Calculated properties

| formula | case | method | out-of-plane kinetic energy of the departing fragment at 176.72 fs [eV] | out-of-plane kinetic energy of the departing fragment at 194.71 fs [eV] | out-of-plane kinetic energy of the departing fragment at 223.99 fs [eV] | out-of-plane kinetic energy of the departing fragment at 271.9 fs [eV] |
|---|---|---|---|---|---|---|
| monoclinic HfO2 (-111) surface, originally unterminated, in which S replaces O at 5.3 per square nanometre | recoil ejection of HfS3 from the surface, kick along the outward normal to the group HfS3 as a whole with ligands that it shared with its neighbours, which has 3 Hf-O and 5 S-Hf bonds to the surface and whose Hf lies 1.44 Å below the highest atom, 1.31 nm² cell at 0 K, one trajectory after a recoil of 17.5 eV, the departing fragment being the kicked atoms with any ligands that hung on them, less any that have broken away | r2SCAN molecular dynamics | 1.72 | 1.79 | 1.54 | 1.36 |